Relaxed structures from a DFT study of Cr on Ga's site at the perfect screw dislocation in GaAs (F-43m)

They can include metastable forms and reference structures, such as a clean host or a free molecule. Learned potentials proposed many of the starting structures, and made any amorphous part.

The defect in the dipole's cell (As288CrGa287, charge -1, net moment 4 μB), relaxed in r2SCAN:
576
Lattice="21.2493 -19.6576 2.0034 20.655 19.6576 -2.0062 0 0 16.0337" pbc="T T T"
Ga 30.107 10.233 -0.964
Ga 13.842 6.89 -0.681
As 13.846 9.341 -0.75
As 27.776 9.469 -0.747
As 25.465 6.183 -0.559
Ga 16.158 10.177 -0.597
Ga 23.126 10.261 -0.562
As 16.158 12.63 -0.557
Ga 25.43 13.56 -0.586
As 18.513 6.121 -0.506
Ga 20.824 6.963 -0.486
As 20.813 9.419 -0.526
As 23.116 12.718 -0.5
Ga 18.464 13.473 -0.468
Ga 18.543 3.669 -0.363
As 18.442 15.927 -0.317
Ga 20.737 16.783 -0.288
Ga 40.711 0.394 0.043
As 20.658 19.233 -0.018
Ga 5.787 0.486 0.114
Ga 14.122 -2.954 0.377
Ga 27.942 -2.824 0.418
Ga 30.004 0.523 0.36
As 5.688 2.926 0.384
Ga 35.969 3.597 0.449
As 33.666 2.72 0.626
Ga 8.003 3.703 0.615
As 11.853 -3.881 0.692
As 8.01 6.169 0.724
As 30.399 -6.956 0.805
Ga 11.811 -6.297 0.775
Ga 31.287 6.95 0.917
As 10.339 9.412 0.966
As 31.291 9.41 0.99
As 9.46 -6.968 1.124
Ga 32.729 -6.2 1.15
Ga 10.33 6.953 1.053
As 28.941 6.249 1.223
Ga 12.672 10.183 1.208
As 32.619 -3.779 1.326
As 12.727 2.787 1.325
Ga 28.954 3.824 1.297
Ga 26.617 10.281 1.3
As 15.02 6.09 1.37
As 17.327 9.377 1.426
As 24.298 9.455 1.426
As 26.617 12.743 1.37
Ga 14.983 13.453 1.433
Ga 7.039 -2.765 1.532
Ga 15.033 3.634 1.516
As 21.993 6.154 1.527
Ga 17.335 6.922 1.475
Ga 24.305 6.998 1.453
Ga 19.639 10.217 1.479
As 19.627 12.672 1.532
Ga 21.935 13.515 1.529
As 4.739 -3.638 1.591
Ga 34.936 -2.976 1.625
As 26.661 2.909 1.577
As 10.71 -0.566 1.657
As 19.713 2.849 1.678
Ga 22.017 3.697 1.665
As 21.9 15.968 1.688
Ga 12.945 0.372 1.913
Ga 26.606 0.44 1.889
As 17.503 -0.455 2.018
As 34.834 -0.52 1.964
As 24.338 -0.398 1.972
Ga 37.166 0.346 2.038
Ga 2.279 0.441 2.011
Ga 19.797 0.401 1.964
As 6.955 -0.33 2.098
As 20 -16.811 2.304
Ga 22.303 -15.955 2.313
As 22.191 -3.693 2.273
Ga 17.569 -2.906 2.267
Ga 24.495 -2.841 2.302
As 22.282 -13.5 2.444
As 19.92 -6.991 2.434
Ga 22.23 -6.145 2.432
As 15.268 -3.753 2.399
As 29.236 -3.552 2.438
As 37.153 2.797 2.405
Ga 4.534 3.74 2.405
Ga 17.62 -12.75 2.497
Ga 24.594 -12.657 2.512
As 17.617 -10.29 2.544
As 24.594 -10.199 2.536
Ga 19.93 -9.447 2.488
Ga 15.279 -6.207 2.537
As 15.306 -13.592 2.601
As 26.914 -6.891 2.575
Ga 10.611 -2.912 2.612
Ga 26.908 -9.345 2.662
Ga 29.234 -6.015 2.712
As 9.175 3.017 2.716
Ga 12.965 -9.479 2.764
As 12.968 -7.028 2.775
Ga 32.475 3.629 2.766
As 32.477 6.098 2.849
Ga 30.062 0.598 2.984
Ga 30.112 10.247 3.046
Ga 9.074 0.613 3.065
As 11.524 6.115 3.126
As 33.925 -7.031 3.188
Ga 8.289 -6.098 3.193
Ga 11.524 3.648 3.223
As 30.124 3.017 3.262
Ga 13.844 6.921 3.331
Ga 27.785 7.006 3.283
As 13.836 9.379 3.262
As 27.784 9.464 3.276
As 8.314 -3.627 3.365
Cr 31.501 -2.904 3.374
Ga 16.156 10.191 3.413
Ga 23.123 10.253 3.446
Ga 25.426 13.551 3.414
As 18.507 6.111 3.502
As 25.469 6.188 3.452
Ga 20.819 6.956 3.52
As 20.81 9.412 3.481
As 16.149 12.645 3.452
As 23.114 12.709 3.506
Ga 18.457 13.485 3.545
As 36.224 -3.754 3.586
As 16.22 2.809 3.579
Ga 18.532 3.655 3.646
Ga 25.494 3.731 3.568
Ga 38.518 -2.91 3.702
Ga 3.542 -2.831 3.655
As 23.189 2.887 3.687
As 18.428 15.94 3.698
Ga 20.726 16.791 3.727
As 27.899 -0.318 3.868
As 38.445 -0.457 3.967
As 3.385 -0.392 3.997
As 20.962 -0.425 3.991
Ga 16.264 0.37 3.96
Ga 23.243 0.436 3.961
Ga 40.736 0.4 4.012
As 20.633 19.241 4.004
As 13.935 -0.482 4.064
Ga 33.812 0.324 4.125
Ga 5.651 0.445 4.077
As 23.481 -16.767 4.291
Ga 18.81 -16.011 4.339
As 18.736 -3.728 4.285
Ga 21.037 -2.875 4.251
Ga 28.026 -2.763 4.348
Ga 18.761 -6.182 4.433
As 25.705 -3.632 4.361
Ga 14.077 -2.927 4.385
As 5.71 2.914 4.392
As 18.795 -13.55 4.479
As 25.767 -13.463 4.522
Ga 21.108 -12.701 4.457
As 21.104 -10.243 4.493
Ga 23.42 -9.396 4.524
As 16.452 -7.023 4.526
As 23.415 -6.939 4.459
Ga 25.733 -6.088 4.537
As 31.594 -0.613 4.481
Ga 35.969 3.621 4.473
Ga 16.456 -9.478 4.565
Ga 14.143 -12.766 4.651
Ga 28.081 -12.632 4.688
As 14.145 -10.312 4.717
As 28.089 -10.177 4.687
As 11.743 -3.662 4.678
As 33.669 2.767 4.67
Ga 7.998 3.844 4.673
As 7.99 6.266 4.745
As 30.432 -6.904 4.795
Ga 11.758 -6.147 4.775
Ga 30.414 -9.366 4.904
Ga 31.284 6.935 4.918
As 10.341 9.437 4.968
As 31.288 9.399 4.992
As 9.451 -6.945 5.141
Ga 10.335 6.977 5.053
Ga 32.789 -6.198 5.171
As 32.912 -3.78 5.248
As 28.962 6.162 5.249
Ga 12.667 10.207 5.238
Ga 26.605 10.289 5.304
As 12.72 2.736 5.362
Ga 28.963 3.694 5.367
As 15.015 6.072 5.373
As 17.327 9.373 5.43
As 24.294 9.449 5.435
As 26.6 12.742 5.381
Ga 7.059 -2.807 5.505
Ga 15.03 3.608 5.531
As 21.989 6.155 5.534
Ga 17.331 6.915 5.481
Ga 24.3 6.992 5.463
Ga 19.64 10.216 5.485
As 19.633 12.673 5.536
Ga 14.987 13.447 5.459
Ga 21.943 13.52 5.534
As 4.746 -3.653 5.59
As 26.644 2.924 5.592
Ga 35.144 -2.955 5.655
Ga 9.039 0.561 5.671
As 19.713 2.849 5.682
Ga 22.017 3.701 5.668
As 21.913 15.976 5.69
Ga 19.781 0.399 5.939
Ga 26.748 0.481 5.859
As 17.498 -0.463 5.963
As 35.14 -0.5 5.975
As 6.831 -0.385 6.027
As 24.441 -0.38 5.98
Ga 37.372 0.383 6.04
Ga 12.849 0.331 6.127
Ga 2.272 0.441 6.056
As 20.004 -16.808 6.304
Ga 22.306 -15.958 6.313
As 22.215 -3.681 6.287
Ga 17.56 -2.911 6.26
Ga 24.525 -2.825 6.314
As 22.288 -13.502 6.449
As 19.93 -6.982 6.447
Ga 22.243 -6.136 6.442
As 15.26 -3.762 6.379
As 37.197 2.818 6.405
Ga 4.53 3.735 6.387
Ga 17.625 -12.738 6.508
Ga 24.6 -12.655 6.519
As 24.596 -10.201 6.542
Ga 19.937 -9.438 6.499
Ga 15.276 -6.215 6.531
As 29.264 -3.625 6.526
As 15.312 -13.574 6.621
As 17.623 -10.279 6.556
As 26.915 -6.912 6.581
As 9.169 2.876 6.646
Ga 12.96 -9.484 6.737
Ga 26.916 -9.369 6.662
As 12.959 -7.028 6.721
Ga 29.241 -6.079 6.737
Ga 10.607 -3.013 6.825
Ga 32.434 3.634 6.801
As 32.459 6.102 6.864
As 31.66 -0.556 7.018
Ga 31.621 -2.997 7.135
As 10.694 -0.587 7.08
As 11.508 6.111 7.124
Ga 30.107 10.233 7.052
As 33.916 -6.999 7.246
Ga 8.267 -6.106 7.213
Ga 11.479 3.648 7.194
Ga 13.841 6.894 7.33
Ga 27.775 7.019 7.259
As 13.845 9.347 7.257
As 27.776 9.467 7.269
As 8.27 -3.648 7.405
As 30.124 2.868 7.357
Ga 16.16 10.176 7.422
Ga 25.43 13.559 7.43
As 18.514 6.121 7.51
As 25.467 6.181 7.459
Ga 20.825 6.963 7.53
As 20.814 9.419 7.491
Ga 23.126 10.261 7.454
As 16.16 12.629 7.463
As 23.116 12.718 7.517
As 16.244 2.813 7.593
Ga 25.488 3.725 7.604
Ga 18.467 13.474 7.552
As 36.263 -3.762 7.657
Ga 38.542 -2.905 7.749
Ga 3.559 -2.824 7.656
As 23.179 2.887 7.693
Ga 18.543 3.669 7.652
As 18.457 15.927 7.717
Ga 20.748 16.784 7.738
Ga 33.82 0.334 7.912
Ga 23.23 0.434 7.933
As 38.453 -0.457 8.038
As 3.483 -0.38 8.009
As 20.933 -0.421 7.982
As 27.791 -0.383 7.964
Ga 16.427 0.378 7.963
As 20.662 19.234 7.999
As 14.185 -0.505 8.051
Ga 40.73 0.404 8.055
Ga 5.786 0.486 8.13
As 23.473 -16.765 8.302
Ga 18.837 -15.985 8.346
As 18.723 -3.721 8.288
Ga 21.028 -2.87 8.25
Ga 18.752 -6.177 8.439
As 25.715 -3.651 8.375
Ga 14.119 -2.955 8.392
Ga 28.04 -2.809 8.435
Ga 29.989 0.562 8.385
As 5.687 2.926 8.399
As 18.811 -13.533 8.485
As 25.766 -13.467 8.533
Ga 21.12 -12.693 8.462
As 21.112 -10.238 8.5
Ga 23.426 -9.397 8.532
As 16.44 -7.015 8.534
As 23.418 -6.943 8.468
Ga 25.736 -6.103 8.546
Ga 35.981 3.613 8.466
Ga 16.446 -9.473 8.574
As 33.678 2.745 8.647
Ga 8.003 3.701 8.631
Ga 14.129 -12.75 8.663
Ga 28.074 -12.621 8.732
As 14.125 -10.285 8.725
As 28.081 -10.172 8.715
As 11.851 -3.881 8.707
As 8.01 6.167 8.74
As 30.411 -6.931 8.824
Ga 11.81 -6.297 8.79
Ga 30.415 -9.394 8.927
Ga 31.287 6.953 8.933
As 10.337 9.405 8.982
As 31.291 9.413 9.007
As 9.459 -6.968 9.14
Ga 10.331 6.946 9.067
Ga 32.723 -6.138 9.204
As 28.94 6.256 9.245
Ga 12.671 10.172 9.216
As 32.71 -3.659 9.315
As 12.726 2.785 9.339
Ga 28.955 3.833 9.328
Ga 26.617 10.281 9.316
As 15.02 6.085 9.379
As 17.329 9.374 9.443
As 24.298 9.454 9.443
As 26.617 12.743 9.386
Ga 7.037 -2.766 9.549
Ga 15.032 3.63 9.528
As 21.993 6.154 9.543
Ga 17.335 6.919 9.49
Ga 24.305 6.998 9.47
Ga 19.64 10.215 9.496
Ga 14.984 13.445 9.452
Ga 21.936 13.514 9.547
As 4.737 -3.638 9.609
Ga 35.038 -2.93 9.629
As 26.665 2.904 9.599
As 19.629 12.67 9.551
As 10.709 -0.567 9.674
As 19.712 2.849 9.693
Ga 22.016 3.698 9.68
As 21.902 15.967 9.715
Ga 12.943 0.371 9.928
Ga 26.607 0.432 9.914
As 17.502 -0.454 10.033
As 34.899 -0.484 9.967
As 24.337 -0.397 9.991
Ga 2.282 0.44 10.028
Ga 19.796 0.402 9.978
Ga 37.219 0.372 10.048
As 6.953 -0.331 10.115
As 20.009 -16.803 10.318
Ga 22.31 -15.95 10.328
As 22.2 -3.691 10.286
Ga 17.566 -2.906 10.279
Ga 24.507 -2.839 10.315
As 19.923 -6.987 10.449
Ga 22.235 -6.143 10.446
As 15.266 -3.752 10.413
As 37.17 2.815 10.42
Ga 4.533 3.733 10.422
As 22.286 -13.496 10.46
Ga 17.626 -12.742 10.513
Ga 24.597 -12.657 10.528
Ga 19.934 -9.443 10.503
As 15.311 -13.58 10.618
As 17.621 -10.283 10.56
As 24.596 -10.199 10.553
As 26.915 -6.899 10.601
Ga 15.278 -6.206 10.552
As 29.272 -3.619 10.595
Ga 10.61 -2.913 10.628
Ga 26.91 -9.353 10.68
As 9.173 3.014 10.733
Ga 12.965 -9.478 10.78
As 12.968 -7.027 10.791
Ga 29.249 -6.088 10.772
Ga 32.477 3.636 10.781
As 32.476 6.103 10.867
Ga 30.016 0.611 10.961
Ga 9.072 0.61 11.082
As 11.523 6.108 11.142
Ga 30.112 10.248 11.063
As 33.925 -7.038 11.202
Ga 8.289 -6.099 11.209
Ga 11.523 3.642 11.238
As 30.127 3.018 11.294
Ga 13.846 6.907 11.341
Ga 27.782 7.011 11.304
As 13.84 9.361 11.267
As 27.783 9.467 11.294
As 8.314 -3.627 11.382
Ga 31.569 -2.914 11.375
Ga 16.155 10.185 11.429
Ga 25.428 13.55 11.431
As 18.506 6.109 11.518
As 25.467 6.188 11.469
Ga 20.818 6.955 11.537
As 20.811 9.41 11.498
Ga 23.123 10.252 11.463
As 16.149 12.64 11.47
As 23.116 12.708 11.523
As 36.223 -3.76 11.613
As 16.218 2.809 11.595
Ga 25.491 3.731 11.585
Ga 18.456 13.481 11.561
Ga 38.521 -2.91 11.732
Ga 3.544 -2.832 11.676
As 23.186 2.888 11.703
Ga 18.53 3.654 11.662
As 18.417 15.935 11.726
Ga 20.718 16.789 11.75
As 27.896 -0.335 11.901
As 38.455 -0.458 11.988
As 3.383 -0.393 12.017
As 20.957 -0.424 12.005
Ga 16.263 0.37 11.976
Ga 23.237 0.438 11.979
Ga 40.744 0.4 12.033
As 20.628 19.237 12.029
As 13.934 -0.482 12.08
Ga 5.649 0.441 12.097
Ga 33.888 0.358 12.11
As 23.48 -16.769 12.308
As 18.73 -3.729 12.295
Ga 21.028 -2.875 12.257
Ga 18.825 -16 12.355
Ga 18.759 -6.182 12.447
As 25.689 -3.638 12.382
Ga 14.077 -2.926 12.4
Ga 28 -2.776 12.441
As 31.652 -0.577 12.363
As 5.707 2.909 12.411
As 18.801 -13.542 12.495
As 25.761 -13.471 12.539
Ga 21.112 -12.697 12.474
As 21.105 -10.241 12.51
Ga 23.42 -9.398 12.541
As 16.451 -7.023 12.541
As 23.41 -6.941 12.476
Ga 35.98 3.626 12.489
Ga 16.456 -9.477 12.581
Ga 25.726 -6.096 12.559
Ga 14.144 -12.763 12.668
Ga 28.075 -12.65 12.706
As 14.145 -10.311 12.734
As 28.077 -10.199 12.708
As 11.743 -3.662 12.694
As 33.677 2.779 12.683
Ga 7.995 3.835 12.691
As 30.412 -6.967 12.842
Ga 11.759 -6.147 12.792
As 7.985 6.255 12.765
Ga 30.404 -9.419 12.935
Ga 31.281 6.936 12.937
As 10.338 9.409 12.995
As 31.288 9.399 13.01
Ga 10.332 6.956 13.075
As 9.451 -6.945 13.158
Ga 32.767 -6.304 13.198
Ga 12.673 10.159 13.25
As 32.796 -3.892 13.295
As 28.959 6.165 13.268
Ga 26.604 10.291 13.322
As 12.72 2.735 13.38
Ga 28.959 3.696 13.391
As 15.014 6.07 13.39
As 17.327 9.371 13.447
As 26.601 12.743 13.398
Ga 7.061 -2.808 13.523
Ga 15.03 3.607 13.548
Ga 17.33 6.913 13.498
Ga 24.298 6.992 13.48
As 24.293 9.449 13.452
Ga 19.64 10.214 13.501
Ga 14.979 13.441 13.472
As 4.749 -3.654 13.609
Ga 35.063 -2.97 13.633
As 26.64 2.924 13.608
As 21.987 6.155 13.551
As 19.633 12.671 13.552
Ga 21.943 13.518 13.55
Ga 9.039 0.559 13.689
As 19.71 2.848 13.698
Ga 22.015 3.701 13.685
As 21.914 15.974 13.707
Ga 26.741 0.484 13.887
As 17.495 -0.462 13.98
As 35.127 -0.518 13.987
As 6.832 -0.387 14.045
As 24.432 -0.379 13.995
Ga 19.778 0.398 13.955
Ga 12.85 0.331 14.144
Ga 2.268 0.437 14.077
Ga 37.367 0.366 14.058
As 20.006 -16.81 14.322
Ga 22.306 -15.961 14.331
As 22.188 -3.685 14.294
Ga 17.559 -2.91 14.276
Ga 24.485 -2.826 14.32
As 15.26 -3.762 14.395
As 37.19 2.804 14.422
Ga 4.526 3.73 14.405
As 22.285 -13.506 14.467
Ga 17.627 -12.737 14.525
Ga 24.595 -12.662 14.538
Ga 19.934 -9.44 14.516
As 19.923 -6.985 14.463
Ga 15.276 -6.215 14.548
Ga 22.234 -6.14 14.457
As 15.314 -13.571 14.638
As 17.621 -10.28 14.574
As 24.587 -10.209 14.561
As 26.896 -6.929 14.601
As 29.208 -3.65 14.573
Ga 26.905 -9.384 14.683
As 12.958 -7.028 14.739
As 9.17 2.873 14.666
Ga 12.96 -9.484 14.755
Ga 29.217 -6.107 14.769
Ga 10.609 -3.013 14.842
Ga 32.426 3.629 14.824
As 32.457 6.098 14.881
As 31.643 -0.634 14.965
As 10.695 -0.588 15.097
As 11.508 6.106 15.147
As 33.929 -7.063 15.249
Ga 8.268 -6.106 15.231
Ga 31.563 -3.075 15.213
Ga 11.48 3.645 15.215
Ga 27.773 7.022 15.277
As 8.272 -3.649 15.423
As 30.122 2.842 15.366
As 16.243 2.815 15.613
Ga 25.483 3.728 15.619
As 36.184 -3.768 15.66
Ga 3.56 -2.824 15.673
As 23.176 2.886 15.709
Ga 38.486 -2.917 15.759
Ga 33.785 0.297 15.92
As 3.484 -0.38 16.028
As 20.929 -0.421 15.999
As 27.783 -0.389 15.975
Ga 16.428 0.379 15.981
Ga 23.226 0.434 15.952
As 14.186 -0.504 16.069
As 38.428 -0.469 16.065
As 23.469 -16.769 16.322
As 18.718 -3.723 16.306
Ga 21.02 -2.871 16.269
Ga 18.831 -15.995 16.364
As 25.644 -3.662 16.367
As 18.805 -13.542 16.503
Ga 21.114 -12.7 16.48
As 21.104 -10.246 16.518
As 23.402 -6.952 16.485
Ga 18.75 -6.178 16.457
As 25.76 -13.473 16.551
Ga 16.444 -9.475 16.592
Ga 23.417 -9.404 16.55
As 16.438 -7.017 16.552
Ga 25.714 -6.11 16.562
Ga 14.127 -12.754 16.681
As 14.123 -10.288 16.743
As 28.071 -10.185 16.733
Ga 28.067 -12.63 16.75
Ga 30.402 -9.408 16.945
